Q: What does r²SCAN+rVV10 give for CdI2-type tin diselenide?
A: The mh* (harmonic average over directions) is 0.859 m_e.

Q: What does r²SCAN give for BaSrTiSnO6 [Pmmm, orthorhombic]?
A: The mh* (harmonic average over directions) is 1.197 m_e.

Q: What does mBJ give for HfGeSi4N8 [Pm, monoclinic] (remark: doubtful)?
A: The mh* (harmonic average over directions) is 1.957 m_e.

Q: What does LDA give for WMoSe4 [Pmmn, orthorhombic]?
A: The mh* (harmonic average over directions) is 0.910 m_e.

Task: estimate the r²SCAN+D3(BJ) result for a 2D sheet of In2TeSe [R3m, rhombohedral] (2 layers).
Answer: mh* (harmonic average over directions) 2.252 m_e

Task: estimate the PBEsol result for Al4AsP2Sb [Pmm2].
Answer: mh* (harmonic average over directions) 0.354 m_e

Task: estimate the PBEsol result for Cs3RbBr2I2 [I4mm, tetragonal].
Answer: mh* (harmonic average over directions) 1.245 m_e, G_Hill 8.02 GPa, modulus of elasticity (Hill average) 20.27 GPa, maximum phonon frequency at Γ (simulation cell) 78.98 cm⁻¹, ΔH_mix relative to Cs2BrI (P4/mmm) and Rb2BrI (P4/mmm) 3.452 meV per atom and Voigt-Reuss-Hill Poisson ratio ν_VRH 0.264

Task: estimate the LDA result for Hf2SiGeO8 [P-1].
Answer: mh* (harmonic average over directions) 1.962 m_e and ΔH_mix relative to Si3GeO8 (C2/m) and Hf3GeO8 (C2/m) 62.33 meV per atom

Task: estimate the LDA result for Mg2AlIn3S8 [R-3m, rhombohedral].
Answer: mh* (harmonic average over directions) 0.697 m_e

Task: estimate the rev-vdW-DF2 result for Co2BrCl5 [Amm2, orthorhombic].
Answer: mh* (harmonic average over directions) 5.497 m_e and ΔH_mix relative to CoCl3 (P63/mcm) and CoBr3 (P63/mcm) 0.039 meV per atom

Q: What does r²SCAN give for Ga4Ta3NbO16 [I-42m, tetragonal]?
A: The mh* (harmonic average over directions) is 1.337 m_e and the ΔH_mix relative to GaNbO4 (I-4m2) and GaTaO4 (I-4m2) is 0.236 meV per atom.

Task: estimate the r²SCAN+D4 result for a sheet of InSbSe3 [R3m] (1 layer).
Answer: mh* (harmonic average over directions) 0.379 m_e

Task: estimate the r²SCAN result for a 2D sheet of beta-vanadium pentoxide (2 layers) (remark: doubtful).
Answer: mh* (harmonic average over directions) 3.463 m_e

Task: estimate the PBE+D3(BJ) result for a sheet of 3R-MoSe2 [R3m] (4 layers).
Answer: mh* (harmonic average over directions) 0.890 m_e

Q: What does r²SCAN+D4 give for InGaSSe [R3m]?
A: The mh* (harmonic average over directions) is 0.283 m_e.

Q: What does PBEsol give for ScAlSi2O7 [C2] (remark: doubtful)?
A: The mh* (harmonic average over directions) is 2.755 m_e.